First-principles data

Q: What does binary-encounter-Bethe (BEB) theory on G0W0 levels//ωB97X-D3(BJ) give for gaseous SO2 (name: sulfur dioxide) (remark: not checked against measurements)?
A: The electron energy at the peak of the ionisation cross section is 93 eV.

Task: estimate the binary-encounter-Bethe (BEB) theory on G0W0 levels//ωB97X-D3(BJ) result for gaseous Zn(OMe)2 (name: dimethoxozinc) (remark: not checked against measurements).
Answer: electron energy at the peak of the ionisation cross section 90 eV

Q: What does binary-encounter-Bethe (BEB) theory on G0W0 levels//ωB97X-D3(BJ) give for gaseous SiH2(NCMe) (name: (acetonitrile)dihydridosilicon) (remark: not checked against measurements)?
A: The electron energy at the peak of the ionisation cross section is 62 eV.

Q: What does binary-encounter-Bethe (BEB) theory on G0W0 levels//ωB97X-D3(BJ) give for gaseous SnF(NH2)2 (name: diamidofluorotin) (remark: not checked against measurements)?
A: The electron energy at the peak of the ionisation cross section is 78 eV.

Task: estimate the binary-encounter-Bethe (BEB) theory on G0W0 levels//ωB97X-D3(BJ) result for gaseous SiEtF2 (name: ethyldifluorosilicon) (remark: not checked against measurements).
Answer: electron energy at the peak of the ionisation cross section 85 eV

Task: estimate the binary-encounter-Bethe (BEB) theory on G0W0 levels//ωB97X-D3(BJ) result for gaseous SnH2(CF3) (name: dihydrido(trifluoromethyl)tin) (remark: not checked against measurements).
Answer: electron energy at the peak of the ionisation cross section 86 eV

Q: What does binary-encounter-Bethe (BEB) theory on G0W0 levels//ωB97X-D3(BJ) give for gaseous Al(EtCp)Me (name: (ethylcyclopentadienyl)(methyl)aluminium) (remark: not checked against measurements)?
A: The electron energy at the peak of the ionisation cross section is 67 eV.

Q: What does binary-encounter-Bethe (BEB) theory on G0W0 levels//ωB97X-D3(BJ) give for gaseous SnCl2(CO) (name: carbonyldichlorotin) (remark: not checked against measurements)?
A: The electron energy at the peak of the ionisation cross section is 66 eV.

Q: What does binary-encounter-Bethe (BEB) theory on G0W0 levels//ωB97X-D3(BJ) give for gaseous Al(acac)3 (name: tris(acetylacetonato)aluminium) (remark: not checked against measurements)?
A: The electron energy at the peak of the ionisation cross section is 78 eV.

Task: estimate the binary-encounter-Bethe (BEB) theory on G0W0 levels//ωB97X-D3(BJ) result for gaseous B(OEt) (name: ethoxoboron) (remark: not checked against measurements).
Answer: electron energy at the peak of the ionisation cross section 77 eV

Task: estimate the binary-encounter-Bethe (BEB) theory on G0W0 levels//ωB97X-D3(BJ) result for gaseous B(allyl)Cl2 (name: (allyl)dichloroborane) (remark: not checked against measurements).
Answer: electron energy at the peak of the ionisation cross section 71 eV

Task: estimate the binary-encounter-Bethe (BEB) theory on G0W0 levels//ωB97X-D3(BJ) result for gaseous SiF4(py) (name: tetrafluoro(pyridine)silicon) (remark: not checked against measurements).
Answer: electron energy at the peak of the ionisation cross section 93 eV

Task: estimate the binary-encounter-Bethe (BEB) theory on G0W0 levels//ωB97X-D3(BJ) result for gaseous SiF(NMe2) (name: (dimethylamido)fluorosilicon) (remark: not checked against measurements).
Answer: electron energy at the peak of the ionisation cross section 77 eV

Task: estimate the binary-encounter-Bethe (BEB) theory on G0W0 levels//ωB97X-D3(BJ) result for gaseous InCl3(CO) (name: carbonyltrichloroindium) (remark: not checked against measurements).
Answer: electron energy at the peak of the ionisation cross section 76 eV

Q: What does binary-encounter-Bethe (BEB) theory on G0W0 levels//ωB97X-D3(BJ) give for gaseous PbOF (name: fluorooxolead) (remark: not checked against measurements; too low, as an outer core shell is left out)?
A: The electron energy at the peak of the ionisation cross section is 84 eV.

Task: estimate the binary-encounter-Bethe (BEB) theory on G0W0 levels//ωB97X-D3(BJ) result for gaseous InH2(OSiMe3) (name: dihydrido(trimethylsiloxo)indium) (remark: not checked against measurements).
Answer: electron energy at the peak of the ionisation cross section 74 eV

Q: What does binary-encounter-Bethe (BEB) theory on G0W0 levels//ωB97X-D3(BJ) give for gaseous GeF4(py) (name: tetrafluoro(pyridine)germanium) (remark: not checked against measurements)?
A: The electron energy at the peak of the ionisation cross section is 92 eV.

Q: What does binary-encounter-Bethe (BEB) theory on G0W0 levels//ωB97X-D3(BJ) give for gaseous SiF4(PMe3) (name: tetrafluoro(trimethylphosphine)silicon) (remark: not checked against measurements)?
A: The electron energy at the peak of the ionisation cross section is 90 eV.

Q: What does binary-encounter-Bethe (BEB) theory on G0W0 levels//ωB97X-D3(BJ) give for gaseous SrH2 (name: strontium dihydride) (remark: not checked against measurements)?
A: The electron energy at the peak of the ionisation cross section is 36 eV.

Task: estimate the binary-encounter-Bethe (BEB) theory on G0W0 levels//ωB97X-D3(BJ) result for gaseous Bi(SiH3)3 (name: tris(silyl)bismuth) (remark: not checked against measurements).
Answer: electron energy at the peak of the ionisation cross section 54 eV

Task: estimate the binary-encounter-Bethe (BEB) theory on G0W0 levels//ωB97X-D3(BJ) result for gaseous InH2(OiPr) (name: dihydrido(isopropoxo)indium) (remark: not checked against measurements).
Answer: electron energy at the peak of the ionisation cross section 76 eV

Task: estimate the binary-encounter-Bethe (BEB) theory on G0W0 levels//ωB97X-D3(BJ) result for gaseous InCl3 (name: indium trichloride) (remark: not checked against measurements).
Answer: electron energy at the peak of the ionisation cross section 72 eV

Task: estimate the binary-encounter-Bethe (BEB) theory on G0W0 levels//ωB97X-D3(BJ) result for gaseous Si(OH)4 (name: tetrahydroxysilane) (remark: not checked against measurements).
Answer: electron energy at the peak of the ionisation cross section 92 eV

Task: estimate the binary-encounter-Bethe (BEB) theory on G0W0 levels//ωB97X-D3(BJ) result for gaseous SiMe(SiH3) (name: methyl(silyl)silicon) (remark: not checked against measurements).
Answer: electron energy at the peak of the ionisation cross section 57 eV

Q: What does binary-encounter-Bethe (BEB) theory on G0W0 levels//ωB97X-D3(BJ) give for gaseous (CF3)2CHOH (name: hexafluoroisopropanol) (remark: not checked against measurements)?
A: The electron energy at the peak of the ionisation cross section is 114 eV.

Task: estimate the binary-encounter-Bethe (BEB) theory on G0W0 levels//ωB97X-D3(BJ) result for gaseous GeMe3(vinyl) (name: trimethyl(vinyl)germane) (remark: not checked against measurements).
Answer: electron energy at the peak of the ionisation cross section 68 eV

Q: What does binary-encounter-Bethe (BEB) theory on G0W0 levels//ωB97X-D3(BJ) give for gaseous PMe2 (name: dimethylphosphorus) (remark: not checked against measurements)?
A: The electron energy at the peak of the ionisation cross section is 65 eV.

Task: estimate the binary-encounter-Bethe (BEB) theory on G0W0 levels//ωB97X-D3(BJ) result for gaseous BEt2Cl (name: chlorodiethylborane) (remark: not checked against measurements).
Answer: electron energy at the peak of the ionisation cross section 71 eV

Q: What does binary-encounter-Bethe (BEB) theory on G0W0 levels//ωB97X-D3(BJ) give for gaseous InMe2Br (name: bromodimethylindium) (remark: not checked against measurements)?
A: The electron energy at the peak of the ionisation cross section is 68 eV.

Q: What does binary-encounter-Bethe (BEB) theory on G0W0 levels//ωB97X-D3(BJ) give for gaseous GaCl2(NC4H8) (name: dichloro(pyrrolidino)gallium) (remark: not checked against measurements)?
A: The electron energy at the peak of the ionisation cross section is 74 eV.

Q: What does binary-encounter-Bethe (BEB) theory on G0W0 levels//ωB97X-D3(BJ) give for gaseous GeH3(iBu) (name: isobutylgermane) (remark: not checked against measurements)?
A: The electron energy at the peak of the ionisation cross section is 68 eV.

Task: estimate the binary-encounter-Bethe (BEB) theory on G0W0 levels//ωB97X-D3(BJ) result for gaseous Si(NSi2H6) (name: (disilylamido)silicon) (remark: not checked against measurements).
Answer: electron energy at the peak of the ionisation cross section 60 eV